Computed values

| Formula | System | Functional | Remark | Result |
|---|---|---|---|---|
| reaction Ru(CH3)Cp(CO)2* → RuCp(CO)2* + CH3* on Ru(0001) precovered with 6.3 CH3 per nm² | surface cell area 1.59 nm² | RPBE//rev-vdW-DF2 | the layer rearranges into a higher form than its reference, and a lower one may exist; the search may have missed a lower arrangement of the layer; any barrier to entering the layer is left out | energy of the transition state relative to the gas-phase reactant 2.58 eV |
| reaction IrCp(CO)2* → IrCp(CO)* + CO* on Ir(211) precovered with 5.5 H per nm² | surface cell area 1.82 nm² | RPBE//rev-vdW-DF2 | - | energy of the transition state relative to the gas-phase reactant -1.13 eV; energy of the transition state less that on the clean surface, both relative to the gas 1.48 eV |
| Rh(acac)(CO)2(ads) → Rh(CH3C(O)CHC(CH2)O)(CO)2(ads) + H(ads) on Rh(211) at a preadsorbed O coverage of 7.9 nm⁻² | 1.78 nm² cell, acac: acetylacetonate | r²SCAN+rVV10//rev-vdW-DF2 | the same calculation in rev-vdW-DF2 missed its lab check on clean surfaces' barriers; the layer rearranges into a higher form than its reference, and a lower one may exist; the slab's lower magnetic state isn't used | energy of the transition state relative to the gas-phase reactant -1.12 eV |
| dissociation of adsorbed MoBr4 into adsorbed MoBr3 and Br on O-precovered Mo(110) (10.7 O atoms per nm²) | surface cell area 1.12 nm² | r²SCAN+rVV10//rev-vdW-DF2 | the same calculation in rev-vdW-DF2 missed its lab check on clean surfaces' barriers; the layer has a lower arrangement that the search missed; the layer rearranges into a higher form than its reference, and a lower one may exist | energy of the transition state relative to the gas-phase reactant -3.16 eV |